At the PET-OMat-S (machine-learned potential) level, AcN in P63mc (+1.5% biaxial strain in the (0001) plane) shows a strain energy of 2.590 meV per atom and a direction-averaged in-plane stress σ$_{ip}$ (positive for tension) of 1.112 GPa.

According to PET-MAD-S 1.6 (machine-learned potential), a two-dimensional structure of TiSe$_{2}$ (titanium diselenide) (isotropic in-plane strain of +3%) has a strain energy of 16.97 meV per atom and a mean in-plane 2D stress (positive = tensile) of 2.402 N/m.

According to MACE-MPA-0 (machine-learned potential), Cu$_{3}$Mn$_{2}$ in #139 (uniaxially strained by +0.5% along [100]) has a strain energy of 0.005 meV per atom and a uniaxial normal stress (compression negative) of 0.020 GPa.

At the PET-MAD-S 1.6 (machine-learned potential) level, MgPb$_{2}$S$_{2}$Se in #71 ((001) in-plane biaxial strain of -2.4%) shows a strain energy of 9.411 meV per atom and a direction-averaged in-plane stress σ$_{ip}$ (positive for tension) of -2.637 GPa.

At the PBE level, Ba$_{2}$CaHf$_{3}$O$_{9}$ in #38 (uniaxially strained by +1.2% along [100]) shows a strain energy of 1.648 meV per atom and a uniaxial normal stress (compression negative) of 3.166 GPa.

According to MACE-MPA-0 (machine-learned potential), t-zirconium oxide ((001) in-plane biaxial strain of -2.4%) has a strain energy of 21.73 meV per atom and a direction-averaged in-plane stress σ$_{ip}$ (positive for tension) of -12.66 GPa.

At the PBEsol+D3(BJ) level, AsIn$_{6}$Sb$_{5}$ in #156 ((0001) in-plane biaxial strain of +3%) shows a strain energy of 16.46 meV per atom and a direction-averaged in-plane stress σ$_{ip}$ (positive for tension) of 2.575 GPa.

According to MACE-MPA-0 (machine-learned potential), Ga$_{2}$In$_{2}$P$_{3}$Sb in #38 ((010) in-plane biaxial strain of +1%) has a strain energy of 1.785 meV per atom and a direction-averaged in-plane stress σ$_{ip}$ (positive for tension) of 1.109 GPa.

At the PBEsol level, MgZn3O4 in P-4m2 (+4.5% uniaxial strain along [110]) shows a strain energy of 4.791 meV per atom and a uniaxial normal stress (compression negative) of 3.186 GPa.

At the r²SCAN+D4 level, portlandite CaH$_{2}$O$_{2}$ (+4.5% biaxial strain parallel to (0001), zero out-of-plane strain) shows a strain energy of 16.72 meV per atom and a direction-averaged in-plane stress σ$_{ip}$ (positive for tension) of 5.694 GPa.

According to CHGNet 0.3.0 (machine-learned potential), O$_{4}$SiSn in #65 (uniaxially strained by +0.8% along [100]) has a strain energy of 0.680 meV per atom and a uniaxial normal stress (compression negative) of 2.735 GPa.

According to CHGNet 0.3.0 (machine-learned potential), Co$_{3}$Fe$_{2}$Ni$_{3}$ in #47 (+4.5% biaxial strain parallel to (001), zero out-of-plane strain) has a strain energy of 34.26 meV per atom and a direction-averaged in-plane stress σ$_{ip}$ (positive for tension) of 11.20 GPa.